Computed values

r²SCAN run on ZrNbRe₂ (P4/mmm, No. 123) (remark: without LO-TO splitting) finished: highest zone-center phonon = 283 cm⁻¹
GGA-PBEsol run on ZnIn₂SnN₄ (I-4, No. 82) (remark: without LO-TO splitting) finished: highest zone-center phonon = 608 cm⁻¹